When the Ru-S pair (Ru on Cu's site and S on Cu's site) in Cu (Fm-3m) (108-site supercell) is calculated with DFT-r2SCAN, the d(Ru–S) in the lowest-energy structure found is 2.30 Å.